Simulation summary

When Si on S's site in zinc-blende ZnS (F-43m) is calculated with r2SCAN with HSE06 band edges (remark: may be too deep), the zero-phonon transition energy for electron capture by the q = +1 defect is 2.34 eV, the relaxation energy E_rel (electron capture, initial charge +1) is 0.47 eV, the mean energy of the phonons coupled to electron capture by a center of charge +1 is 28 meV, the lower-bound estimate of the Huang–Rhys parameter S for electron trapping in charge state +1 is 17.1, the classical barrier for electron capture by multiphonon emission at a center of charge +1 is 1.84 eV and the full width at half maximum of the emission band at 300 K for electron capture at charge +1 is 0.39 eV. When interstitial H in As2Se3 (C2/m) is calculated with r2SCAN+rVV10 with HSE06 band edges (remark: a lower state may be missing; this method missed its lab check on levels), the zero-phonon transition energy for electron capture by the q = 0 defect is 0.66 eV, the relaxation energy E_rel (electron capture, initial charge 0) is 0.35 eV and the classical barrier for electron capture by multiphonon emission at a center of charge 0 is 0.07 eV. We ran r2SCAN+rVV10 with HSE06 band edges on interstitial Ti in zinc-blende CdTe (F-43m) (remark: a lower state may be missing) and found that its E_ZPL (hole capture, initial charge +1) is 1.00 eV, its relaxation energy for hole capture in charge state +1 is 0.20 eV, its average vibrational quantum for hole capture by a center of charge +1 is 15 meV, its lower bound on the electron–phonon coupling strength (Huang–Rhys S) for hole capture at defect charge +1 is 13.1, its crossing-point barrier for nonradiative multiphonon hole capture by the center in charge state +1 is 0.78 eV and its emission linewidth at 300 K for hole capture by the +1 charge state is 0.24 eV. We ran r2SCAN with HSE06 band edges on Au replacing B (Au(B)) in cubic boron monophosphide and found that its zero-phonon transition energy for electron capture by the q = +1 defect is 1.27 eV, its relaxation energy E_rel (electron capture, initial charge +1) is 0.13 eV, its mean energy of the phonons coupled to electron capture by a center of charge +1 is 63 meV, its lower-bound estimate of the Huang–Rhys parameter S for electron trapping in charge state +1 is 2.1, its classical barrier for electron capture by multiphonon emission at a center of charge +1 is 2.46 eV and its full width at half maximum of the emission band at 300 K for electron capture at charge +1 is 0.23 eV. When Ba replacing Al (Ba(Al)) in aluminium antimonide (F-43m) is calculated with r2SCAN+rVV10 with HSE06 band edges (remark: this method missed its lab check on levels), the zero-phonon transition energy for electron capture by the q = 0 defect is 0.90 eV. When Re replacing Al (Re(Al)) in normal spinel magnesium aluminium oxide is calculated with DD-RSH-CAM, the E_ZPL (hole capture, initial charge 0) is 6.07 eV, the relaxation energy for hole capture in charge state 0 is 1.19 eV, the average vibrational quantum for hole capture by a center of charge 0 is 86 meV, the lower bound on the electron–phonon coupling strength (Huang–Rhys S) for hole capture at defect charge 0 is 13.9, the crossing-point barrier for nonradiative multiphonon hole capture by the center in charge state 0 is 4.98 eV and the emission maximum assuming radiative hole capture by a center of charge 0 is 4.88 eV. We ran r2SCAN with HSE06 band edges on Nb replacing Pb (Nb(Pb)) in orthorhombic lead(II) zirconate (4h site, CN = 8 (O), d_avg = 2.73 Å) and found that its E_ZPL (hole capture, initial charge +1) is 2.83 eV, its relaxation energy for hole capture in charge state +1 is 0.99 eV, its average vibrational quantum for hole capture by a center of charge +1 is 62 meV, its lower bound on the electron–phonon coupling strength (Huang–Rhys S) for hole capture at defect charge +1 is 15.9, its crossing-point barrier for nonradiative multiphonon hole capture by the center in charge state +1 is 0.86 eV and its emission linewidth at 300 K for hole capture by the +1 charge state is 0.64 eV. When Ce replacing Ga (Ce(Ga)) in ordered Ga0.125Al0.875N (Cm) (chemically ordered alloy) is calculated with r2SCAN with HSE06 band edges (remark: not checked against measurements), the E_ZPL (hole capture, initial charge 0) is 2.92 eV, the relaxation energy for hole capture in charge state 0 is 0.54 eV, the average vibrational quantum for hole capture by a center of charge 0 is 85 meV, the lower bound on the electron–phonon coupling strength (Huang–Rhys S) for hole capture at defect charge 0 is 6.4, the crossing-point barrier for nonradiative multiphonon hole capture by the center in charge state 0 is 2.58 eV and the emission linewidth at 300 K for hole capture by the 0 charge state is 0.53 eV. We ran r2SCAN with HSE06 band edges on interstitial Ru in InAl3As4 (P-43m) (an ordered alloy) (remark: a lower state may be missing) and found that its zero-phonon transition energy for electron capture by the q = +1 defect is 1.26 eV, its relaxation energy E_rel (electron capture, initial charge +1) is 0.20 eV, its mean energy of the phonons coupled to electron capture by a center of charge +1 is 28 meV, its lower-bound estimate of the Huang–Rhys parameter S for electron trapping in charge state +1 is 7.4, its classical barrier for electron capture by multiphonon emission at a center of charge +1 is 1.36 eV and its full width at half maximum of the emission band at 300 K for electron capture at charge +1 is 0.25 eV. When Fe on Nb's site in B-Nb2O5 (C2/c) is calculated with r2SCAN with HSE06 band edges (remark: a charge may not be stable; this method missed its lab check on levels), the zero-phonon transition energy for electron capture by the q = 0 defect is 2.29 eV, the relaxation energy E_rel (electron capture, initial charge 0) is 0.93 eV, the mean energy of the phonons coupled to electron capture by a center of charge 0 is 83 meV, the lower-bound estimate of the Huang–Rhys parameter S for electron trapping in charge state 0 is 11.2, the classical barrier for electron capture by multiphonon emission at a center of charge 0 is 0.50 eV and the full width at half maximum of the emission band at 300 K for electron capture at charge 0 is 0.68 eV. When Ru replacing Zr (Ru(Zr)) in ordered PbZr0.5Ti0.5O3 (R3m) is calculated with DD-RSH-CAM, the E_ZPL (hole capture, initial charge -1) is 2.23 eV, the relaxation energy for hole capture in charge state -1 is 0.94 eV, the average vibrational quantum for hole capture by a center of charge -1 is 69 meV, the crossing-point barrier for nonradiative multiphonon hole capture by the center in charge state -1 is 0.44 eV, the emission maximum assuming radiative hole capture by a center of charge -1 is 1.29 eV and the emission linewidth at 300 K for hole capture by the -1 charge state is 0.64 eV. We ran hybrid DFT (HSE06) on Mo replacing Al (Mo(Al)) in ordered Ga0.75Al0.25P (P-43m) (chemically ordered alloy) and found that its zero-phonon transition energy for electron capture by the q = +1 defect is 1.25 eV, its relaxation energy E_rel (electron capture, initial charge +1) is 0.09 eV, its peak emission energy E_em for electron capture at charge +1 (if radiative) is 1.16 eV and its full width at half maximum of the emission band at 300 K for electron capture at charge +1 is 0.16 eV. We ran hybrid DFT (HSE06) on Ta replacing Si (Ta(Si)) in silicon carbodiimide nitride (Aea2) (remark: this method missed its lab check on levels) and found that its E_ZPL (hole capture, initial charge 0) is 3.22 eV, its relaxation energy for hole capture in charge state 0 is 0.91 eV, its average vibrational quantum for hole capture by a center of charge 0 is 102 meV, its crossing-point barrier for nonradiative multiphonon hole capture by the center in charge state 0 is 1.46 eV, its emission maximum assuming radiative hole capture by a center of charge 0 is 2.31 eV and its emission linewidth at 300 K for hole capture by the 0 charge state is 0.73 eV. We ran r2SCAN+rVV10 with HSE06 band edges on interstitial Ru (Ru(i)) in galena (lead monosulfide) (remark: a lower state may be missing; this method missed its lab check on levels) and found that its E_ZPL (hole capture, initial charge +1) is 0.45 eV, its relaxation energy for hole capture in charge state +1 is 0.46 eV, its average vibrational quantum for hole capture by a center of charge +1 is 17 meV, its lower bound on the electron–phonon coupling strength (Huang–Rhys S) for hole capture at defect charge +1 is 27.8 and its crossing-point barrier for nonradiative multiphonon hole capture by the center in charge state +1 is 0.00 eV. When interstitial Ru (Ru(i)) in 2H-molybdenum(IV) telluride (P6_3/mmc) is calculated with DD-RSH-CAM (remark: a lower state may be missing; this method missed its lab check on levels), the E_ZPL (hole capture, initial charge -1) is 0.81 eV. We ran r2SCAN with HSE06 band edges on interstitial Al (Al(i)) in ordered ZnSe0.25S0.75 (P-43m) (chemically ordered alloy) (remark: a lower state may be missing; the guest may have taken a host atom's site) and found that its E_ZPL (hole capture, initial charge +1) is 1.67 eV, its relaxation energy for hole capture in charge state +1 is 0.56 eV, its average vibrational quantum for hole capture by a center of charge +1 is 37 meV, its lower bound on the electron–phonon coupling strength (Huang–Rhys S) for hole capture at defect charge +1 is 15.0, its crossing-point barrier for nonradiative multiphonon hole capture by the center in charge state +1 is 0.55 eV and its emission linewidth at 300 K for hole capture by the +1 charge state is 0.43 eV.